Calculated properties

compound & space group & case & method & remark & result \\
\hline
SrInAgSSe$_{2}$ & Cmcm, orthorhombic & - & GW (G0W0@HSE06) & - & theoretical bandgap energy 1.15 eV \\
Co$_{3}$Cu$_{5}$ & P4/mmm, tetragonal & - & HSE06 hybrid DFT & - & theoretical bandgap energy 0.00 eV \\
La$_{2}$Rh$_{4}$FeBi$_{3}$ & P$\bar{4}$m2, tetragonal & - & r2SCAN meta-GGA & not the ground state & bulk modulus B 108 GPa \\
Sc$_{2}$Cu$_{2}$Al$_{2}$InSn & Cmmm, orthorhombic & +0.75% biaxial strain in the (100) plane & r²SCAN+SOC & - & DOS near E$_{F}$ (about ±0.2 eV) 0.425 states/eV per atom \\
CdHgZn3Se5 & Imm2 & +1% biaxial strain in the (001) plane & r2SCAN meta-GGA & - & volume 25.4 Å3/atom \\
VTi$_{2}$Si$_{2}$C$_{5}$ & P3m1, trigonal & -1.5% biaxial strain in the (11-20) plane & HSE06 hybrid DFT & - & theoretical bandgap energy 0.00 eV \\
KScS$_{2}$ & C2, monoclinic & on the lattice of KAlS2 & HSE06 hybrid DFT & - & electron effective mass m* 1.87 m_0 \\
HfZr$_{5}$C$_{6}$ & C2/m, monoclinic & +0.75% biaxial strain in the (100) plane & r2SCAN meta-GGA & - & lattice constant a 17.22 angstrom; b 3.349 angstrom; c-axis length 5.799 angstrom; theoretical density 7.453 g/cm3; mean nearest-neighbor separation 2.352 angstrom; smallest first-neighbour distance of carbon 2.342 angstrom \\
Sr$_{2}$Cu$_{2}$GaGe$_{3}$ & Amm2, orthorhombic & - & HSE06 hybrid DFT & - & theoretical bandgap energy 0.00 eV \\
B$_{2}$S$_{2}$O$_{9}$ & C2, monoclinic & at 6 GPa & HSE06+BSE & - & exciton binding energy (lowest direct state) 2.220 eV; first bright exciton energy E$_{X}$ 7.797 eV; BSE refractive index at 589 nm 1.706 \\
Ga2Al4N3P3 & P3m1 & - & DFT (PBEsol) & - & bulk modulus B 115 GPa \\
La$_{3}$FeO$_{6}$ & Cmc2$_{1}$, orthorhombic & spins alternating (001) planes & WC & - & theoretical bandgap energy 1.57 eV \\